Compound  Space group  System  Functional  Average volume per atom [Å3/atom]
AlBNP  P3m1  +1% strain applied along the [11-20] axis  DFT (LDA)  11.3